Calculated properties

DFT-PBEsol gives fcc Pt a C44 of 74.63 GPa, a ν_VRH of 0.397, a longitudinal wave velocity of the polycrystalline aggregate of 4.180 km/s, a vt (polycrystal) of 1.730 km/s and a θD from elastic constants of 236.2 K. Measurements on it find a C44 of 76.5 GPa (fcc), a Poisson's ratio of 0.377 (cast), a longitudinal speed of sound of 4075 m/s (fcc), a transverse speed of sound of 1.72 km/s and a Debye temperature of 233 K (calorimetric).

DFT-PBEsol gives NaPb (Pm3̄m) a C44 of 22.48 GPa and a ν_VRH of 0.344.